DFT results

At the r2SCAN+rVV10 level, a 2-atom Pt cluster on bare ZrN(100) (lowest heaped or upright form) (remark: the program warned about an electronic state) shows a r_min(Pt-Pt) within the cluster of 2.34 Å, a nearest-neighbour distance to surface N of 2.05 Å, a cluster charge by Bader (QTAIM) partitioning of -1.18 e, a cluster net spin magnetic moment from Hirshfeld analysis of 0.0 Bohr magnetons and an adhesion energy from a single-point free-cluster reference at the supported geometry (positive if bound) of 5.98 eV.
At the PBEsol level, Pt5 cluster adsorbed on the bare TiN(111) surface with Ti termination (lowest flat-lying form) (remark: includes a change of the slab's own moment; the slab's magnetism may be an artefact) shows a r_min(Pt-Pt) within the cluster of 2.86 Å, a nearest-neighbour distance to surface Ti of 2.44 Å, a cluster charge by Bader (QTAIM) partitioning of -4.77 e, a cluster net spin magnetic moment from Hirshfeld analysis of 0.0 Bohr magnetons and an adhesion energy from a single-point free-cluster reference at the supported geometry (positive if bound) of 28.60 eV.
At the r2SCAN+rVV10 level, a cluster of 6 Pt atoms on a MoS₂ monolayer (lowest heaped or upright form) shows a r_min(Pt-Pt) within the cluster of 2.50 Å, a nearest-neighbour distance to surface S of 2.16 Å, a cluster charge by Bader (QTAIM) partitioning of 0.02 e, a cluster net spin magnetic moment from Hirshfeld analysis of 1.9 Bohr magnetons and an adhesion energy from a single-point free-cluster reference at the supported geometry (positive if bound) of 6.18 eV.
At the r2SCAN+rVV10 level, an adsorbed platinum cluster of 2 atoms on clean α-Al₂O₃(0001) (lowest heaped or upright form) shows a r_min(Pt-Pt) within the cluster of 2.31 Å, a nearest-neighbour distance to surface O of 2.15 Å, a cluster charge by Bader (QTAIM) partitioning of -0.21 e, a cluster net spin magnetic moment from Hirshfeld analysis of 1.9 Bohr magnetons and an adhesion energy from a single-point free-cluster reference at the supported geometry (positive if bound) of 2.43 eV.